Compound  Symmetry  Case  Theory  Remark  Result
(0001) surface of Zr  -  -  r2SCAN+rVV10  the slab's magnetism may be an artefact  workfunction 4.06 eV
a shorted capacitor of wurtzite AlN (0001) between Rh(001) electrodes  -  8 cation planes thick, fcc Rh strained to fit the film, abrupt single-domain model  PBEsol on r2SCAN+rVV10 geometries  the same calculation in HSE06 missed its lab check  Φ_n (P pointing away from the interface) 2.79 eV; conduction-band offset from the electrode Fermi level (P toward the interface) 2.72 eV; p-type SBH (polarization away from the interface) 1.43 eV; hole SBH at the interface on the head side of the polarization vector 1.50 eV
rhombohedral ordered PbZr₀.₅Ti₀.₅O₃  R3m, no. 160  Cl-for-O substitution, Wyckoff 9b, coordination shell 1 × Ti and 1 × Zr, mean distance 2.05 Å  r2SCAN meta-GGA  this charge state isn't settled  minimum Cl–Ti interatomic distance in charge state 0 2.31 Å; displacement of Cl from the lattice site in charge state 0 0.28 Å
the reaction AlCl* → Al* + Cl* on W(110)  -  -  harmonic transition-state theory on RPBE//rev-vdW-DF2  DFT didn't follow the whole path  log10 of the rate constant of the forward reaction in s⁻¹ at 200 °C 3.4; log10 of the rate constant of the forward reaction in s⁻¹ at 300 °C 4.9; log10 of the rate constant of the forward reaction in s⁻¹ at 400 °C 6.0; log10 of the site-normalized backward rate constant in s⁻¹ at unit coverages, 300 °C 8.0; base-10 logarithm of the reactive sticking coefficient at 300 °C 0.0
wurtzite BeO  -  In-for-Be substitution, defect charge +1, conc. 1E20 cm-3, w/o free-carrier scattering, directional avg.  r2SCAN + T-matrix and Boltzmann transport  this method missed its lab check on dopants that give free carriers; the defect's scattering is probably a little low  decrease in the lattice contribution to the thermal conductivity at 300 K 59 %; defect-induced thermal resistivity at 300 K 4.1 m K/kW
gas-phase ion-pair formation e⁻ + SiH2MeCl → SiH2Me⁺ + Cl⁻ + e⁻  -  -  r2SCAN-D4//ωB97X-D3(BJ)  not checked against measurements  thermochemical reaction threshold ΔE(0 K) 8.63 eV
Y-substituted wurtzite ZnO (cation-site fraction 8.33%) with compensating cation vacancies (cation-site fraction 4.17%)  -  zero stress, one Zn₄₂Y₄O₄₈ special quasirandom structure (SQS), single-domain  DFT-LDA  the same calculation in r2SCAN+rVV10 missed its lab check; uncertain, as one strain is very soft  piezoelectric strain coefficient d31 -8.6 pm/V; piezoelectric strain coefficient d15 -19.2 pm/V
isolated neutral As–Xe atom pair  -  lowest-energy electronic solution found, vs. two non-interacting atoms  scalar-relativistic PBE0  not checked against measurements  interaction energy at a separation of 3.5 Å 0.080 eV; interaction energy at a separation of 3.75 Å 0.029 eV
GaP  -  Au-for-Ga substitution, total magnetic moment 1 μB for q = -1 and 0 μB for q = -2  DD-r2SCAN  -  mass-weighted lattice relaxation ΔQ between the -1 and -2 charge states 2.01 amu^½ Å; largest atomic displacement between the -1 and -2 charge states 0.07 Å
Ga-Zn-O in the amorphous phase (Ga:Zn at. ratio 1:1)  -  O vacancy (charge +1; the missing O was bonded to 1 Ga and 2 Zn; nearest metals Ga at 1.8 Å, Zn at 2.1 Å, Zn at 2.2 Å, Ga at 2.9 Å and Ga at 3.3 Å)  HSE06 on r2SCAN geometries  not checked against measurements; a learned potential made the glass; this form is never the stable one in HSE06  standard deviation σ of the entire In, Ga and H hyperfine pattern in ESR 45.2 mT; root-mean-square width of the entire electron spin resonance spectrum arising from indium, gallium and hydrogen hyperfine interactions (neglecting the nucleus that broadens it most) 4.1 mT; effective fraction of the ~160-atom cell over which the spin is delocalised (participation ratio) 0.044
an O vacancy in amorphous In-Ga-Zn oxide (In:Ga:Zn = 10:1:1)  -  Fermi level at the conduction band minimum, against ½O2  DD-PBE0  a learned potential made the glass; not checked against measurements; some of its traps are shallow in r2SCAN, and may ionise in a larger cell  site-to-site standard deviation of the formation energy in charge state 0 0.44 eV
isolated neutral Fe–In atom pair  -  interaction energy as a fraction of the bare internuclear repulsion, lowest state identified  scalar-relativistic r2SCAN  not checked against measurements  screening function at an interatomic distance of 0.7 Å 0.0229; screening function at an interatomic distance of 0.8 Å 0.0158; screening function at an interatomic distance of 0.9 Å 0.0114; screening function at an interatomic distance of 1 Å 0.00819; screening function at an interatomic distance of 1.1 Å 0.00590; screening function at an interatomic distance of 1.2 Å 0.00420